We ran r²SCAN+U on ThTi2O6 in C2/m, no. 12 and found that its compression modulus is 161 GPa.
When TiGeTe6 in C2/m, no. 12 is calculated with hybrid DFT (HSE06), the calculated Eg^dir is 0.76 eV.
When CuHgGaTe3 in Cm, no. 8 is calculated with r²SCAN+rVV10, the D_calc is 6.75 g/cm3, the E_compound − E_competing phases is 12 meV per atom, the E_coh per atom is 2.81 eV per atom and the density of states at the Fermi energy is 0.00 per eV per atom.
We ran r²SCAN+rVV10 on Zn32CTe24Se8 in Cmm2, no. 35 (ISPIN = 1) and found that its formation energy per atom is -0.50 eV per atom.